Q: What does AM05 give for In₃GaAl₂Sb₆ (C222, #21) (remark: doubtful: it includes the strain energy of another functional's geometry)?
A: The heat of formation is -0.10 eV/atom.

Task: estimate the r2SCAN+D3(BJ) result for Cd₂Al₂O₄Se (P-3m1, #164).
Answer: heat of formation -2.03 eV/atom